Simulation summary

Formula; Method; Nearest-neighbor Pd distance at the lowest-energy site [angstrom]; Perpendicular height over the clean surface's highest atom, in the most favorable site [angstrom]; Bader charge at the most stable site [e]; Absolute value of the Hirshfeld-projected spin moment on the adatom, most stable site [μ_B]; Energy cost of moving from the fcc to the hcp hollow [eV]
single P atom adsorbed on Pd(111); GGA-PBEsol; 2.20; 1.51; 0.38; 0.00; -0.025